Computed values

TaTi3C4 in Pm-3m, on the lattice of Hf3TaC4; DFT (PBEsol); Poisson's ratio (Hill): 0.156; v<sub>L</sub> (polycrystal): 7.020 km s⁻¹; polycrystalline transverse sound velocity: 4.482 km s⁻¹; elastic-constant Debye temperature T<sub>D</sub>: 643.2 K
UPtCu4 in F-43m; r2SCAN meta-GGA; Poisson's ratio (Hill): 0.327; v<sub>L</sub> (polycrystal): 4.505 km s⁻¹; polycrystalline transverse sound velocity: 2.283 km s⁻¹; elastic-constant Debye temperature T<sub>D</sub>: 315.4 K
Pd7Ag in Fm-3m; DFT (PBEsol); Poisson's ratio (Hill): 0.369; v<sub>L</sub> (polycrystal): 4.698 km s⁻¹; polycrystalline transverse sound velocity: 2.141 km s⁻¹; elastic-constant Debye temperature T<sub>D</sub>: 292.8 K
calcium aluminum niobium oxide Ca<sub>2</sub>AlNbO<sub>6</sub> in Fm-3m, cubic, same cell size and shape as Sr<sub>2</sub>AlNbO<sub>6</sub>; HSE06 hybrid DFT; Poisson's ratio (Hill): 0.241; v<sub>L</sub> (polycrystal): 8.319 km s⁻¹; polycrystalline transverse sound velocity: 4.861 km s⁻¹; elastic-constant Debye temperature T<sub>D</sub>: 706.2 K
SrTiIrAl in F-43m; DFT-LDA; Poisson's ratio (Hill): 0.430
niobium tungsten silicide Nb<sub>6</sub>WSi in Pm-3, cubic, same cell size and shape as V<sub>6</sub>WSi; HSE06 hybrid DFT; Poisson's ratio (Hill): 0.358; v<sub>L</sub> (polycrystal): 7.502 km s⁻¹; polycrystalline transverse sound velocity: 3.533 km s⁻¹; elastic-constant Debye temperature T<sub>D</sub>: 499.5 K
Ar (argon) in Fm-3m, cubic, under 4 GPa; r2SCAN+D3(BJ); Poisson's ratio (Hill): 0.319 [lab value: Ar (solid, Fm-3m) at ambient pressure: Poisson's ratio = 0.25 (0 K, sonic)]
Sr2TiNbO6 in Fm-3m; DFT (PBEsol); Poisson's ratio (Hill): 0.263; v<sub>L</sub> (polycrystal): 7.660 km s⁻¹; polycrystalline transverse sound velocity: 4.343 km s⁻¹; elastic-constant Debye temperature T<sub>D</sub>: 621.1 K
antiperovskite Sc<sub>3</sub>InN; rev-vdW-DF2; Poisson's ratio (Hill): 0.194; v<sub>L</sub> (polycrystal): 6.648 km s⁻¹; polycrystalline transverse sound velocity: 4.097 km s⁻¹; elastic-constant Debye temperature T<sub>D</sub>: 517.5 K
intermetallic VFeCoPd in Pmmm, orthorhombic; r2SCAN meta-GGA (remark: doubtful); Poisson's ratio (Hill): 0.243; v<sub>L</sub> (polycrystal): 5.806 km s⁻¹; polycrystalline transverse sound velocity: 3.384 km s⁻¹; elastic-constant Debye temperature T<sub>D</sub>: 477.6 K
2H-niobium diselenide; r2SCAN+D3(BJ); Poisson's ratio (Hill): 0.289
TaMo2 in Fd-3m, on the lattice of TaCr2; HSE06 hybrid DFT; Poisson's ratio (Hill): 0.437; v<sub>L</sub> (polycrystal): 6.521 km s⁻¹; polycrystalline transverse sound velocity: 2.181 km s⁻¹; elastic-constant Debye temperature T<sub>D</sub>: 310.5 K
intermetallic Mn<sub>5</sub>Fe in Cmmm, orthorhombic; r2SCAN meta-GGA; Poisson's ratio (Hill): 0.258; v<sub>L</sub> (polycrystal): 4.979 km s⁻¹; polycrystalline transverse sound velocity: 2.845 km s⁻¹; elastic-constant Debye temperature T<sub>D</sub>: 382.8 K
NaBaHgBi in F-43m; DFT (PBEsol); Poisson's ratio (Hill): 0.318; v<sub>L</sub> (polycrystal): 2.422 km s⁻¹; polycrystalline transverse sound velocity: 1.250 km s⁻¹; elastic-constant Debye temperature T<sub>D</sub>: 130.9 K
intermetallic CrMo<sub>3</sub> in Fm-3m, cubic, under 5 GPa; HSE06 hybrid DFT; Poisson's ratio (Hill): 0.291; v<sub>L</sub> (polycrystal): 7.062 km s⁻¹; polycrystalline transverse sound velocity: 3.836 km s⁻¹; elastic-constant Debye temperature T<sub>D</sub>: 526.4 K
Pb2AlNbO6 in Fm-3m; HSE06 hybrid DFT; Poisson's ratio (Hill): 0.279; v<sub>L</sub> (polycrystal): 6.063 km s⁻¹; polycrystalline transverse sound velocity: 3.358 km s⁻¹; elastic-constant Debye temperature T<sub>D</sub>: 486.7 K
intermetallic MgNbFeAl in F-43m, cubic, same cell size and shape as MgNbRuAl; r2SCAN meta-GGA; Poisson's ratio (Hill): 0.271; v<sub>L</sub> (polycrystal): 5.186 km s⁻¹; polycrystalline transverse sound velocity: 2.909 km s⁻¹; elastic-constant Debye temperature T<sub>D</sub>: 386.9 K
VFe in Imma; r2SCAN meta-GGA (remark: doubtful); Poisson's ratio (Hill): 0.256; v<sub>L</sub> (polycrystal): 6.197 km s⁻¹; polycrystalline transverse sound velocity: 3.547 km s⁻¹; elastic-constant Debye temperature T<sub>D</sub>: 507.0 K
barium tin oxide Ba<sub>3</sub>SnO<sub>5</sub> in P-43m, cubic, same cell size and shape as Ba<sub>3</sub>GeO<sub>5</sub>; HSE06 hybrid DFT; Poisson's ratio (Hill): 0.408; v<sub>L</sub> (polycrystal): 4.566 km s⁻¹; polycrystalline transverse sound velocity: 1.798 km s⁻¹; elastic-constant Debye temperature T<sub>D</sub>: 227.0 K
VSi in P213; DFT (PBEsol); Poisson's ratio (Hill): 0.295; v<sub>L</sub> (polycrystal): 7.864 km s⁻¹; polycrystalline transverse sound velocity: 4.243 km s⁻¹; elastic-constant Debye temperature T<sub>D</sub>: 600.9 K
BeHg3S4 in P-43m; DFT (PBEsol); Poisson's ratio (Hill): 0.348; v<sub>L</sub> (polycrystal): 3.762 km s⁻¹; polycrystalline transverse sound velocity: 1.814 km s⁻¹; elastic-constant Debye temperature T<sub>D</sub>: 216.5 K; harmonic average of the effective mass of holes over crystal directions: 0.889 m₀
intermetallic LiTiRhPb in F-43m, cubic; DFT (PBEsol); Poisson's ratio (Hill): 0.336; v<sub>L</sub> (polycrystal): 4.478 km s⁻¹; polycrystalline transverse sound velocity: 2.228 km s⁻¹; elastic-constant Debye temperature T<sub>D</sub>: 296.6 K
Sc4NO3 in Pm-3m; r2SCAN meta-GGA; Poisson's ratio (Hill): 0.225; v<sub>L</sub> (polycrystal): 9.131 km s⁻¹; polycrystalline transverse sound velocity: 5.442 km s⁻¹; elastic-constant Debye temperature T<sub>D</sub>: 805.3 K
Kr in Fm-3m, at 4 GPa; r2SCAN+D3(BJ); Poisson's ratio (Hill): 0.317